Crystal & Symmetry & System & Method & Remark & Result \\
\hline
gaseous SeO2Br2 & - & name: dibromodioxoselenium & B2GP-PLYP-D3(BJ)//ωB97X-D3(BJ) & not checked against measurements; the ion is at best metastable & adiabatic ionization energy 11.14 eV \\
single H2 molecule in an interstitial position in amorphous 1:3 In-Zn oxide & - & relative to H2 in the gas phase, Fermi level at the CBM, averaged over positions next to voids & r²SCAN & a learned potential made the glass; not checked against measurements & formation energy (charge 0, where H2 stays whole) 0.33 eV \\
an isolated pair of neutral Cl and Sc atoms & - & lowest electronic state found, head-on collision, by centre-of-mass energy & scalar-relativistic CCSD(T) & not checked against measurements & distance of closest approach (at 1000 eV) 0.4624 Å; distance of closest approach (at 3000 eV) 0.3013 Å \\
the reaction Al(CH3)F2* → Al(CH3)F* + F* on Al-terminated RuAl(100) & - & - & harmonic transition-state theory on rev-vdW-DF2 & this method missed its lab check on barriers & log10 of the forward rate constant in s⁻¹ (200 °C) 2.4; log10 of the forward rate constant in s⁻¹ (300 °C) 4.3; log10 of the forward rate constant in s⁻¹ (400 °C) 5.7; log10 of the backward rate constant in s⁻¹ (300 °C, per site at unit coverages) 10.5; log10 of the reaction probability per collision from the gas (300 °C) 0.0 \\
initially bare NiAl(110), after adsorbing 8.7 I per nm² & - & removal of one surface atom as NiI2(g), 0.92 nm² cell & RPBE//r2SCAN+rVV10 & not checked against measurements; a rebuilt layer, which a real surface needn't reach; an upper bound & removal energy (at the easiest site found, with any ligands taken from the surface) 2.44 eV \\
dehydrated amorphous SiO2 surface exposing strained silicon atoms and bearing 1.4 free OH groups per square nanometer & - & C atom (bonded to 2 H and 2 C; one of 2 alike) of intact adsorbed BuNH2, surface coverage 0.69 nm⁻² & r2SCAN ΔSCF on r2SCAN+rVV10 geometries & its lab check passed, but had no case like this; one small patch, and a learned potential made the glass; the surface is metastable, as it has a lower form & core-level C 1s binding energy (from the vacuum level of the adsorbate-free surface, calibrated to one measured line) 290.84 eV \\
monoclinic HfO2 & P2_1/c, #14 & substitutional Al on the Hf site & DD-RSH-CAM & this method missed its lab check & transition level above valence band (+1/-1) 1.95 eV; transition level below conduction band (+1/-1) 4.84 eV \\
the gas-phase reaction Hf(CH3O)3Cp + cyclo[CH2SiH2CH2SiH2] → Hf(CH2SiH2CH2SiH2(cyclo[CHCHCHCHCH]))(CH3O)3 & - & second reactant: a molecular model of a carbosilane ring of two Si; surface modeled: a low-k organosilicate & ωB97X-D3(BJ) & - & Hirshfeld charge on the Hf in the product 0.81 e; Hirshfeld charge on the Si at the reaction site in the product 0.34 e \\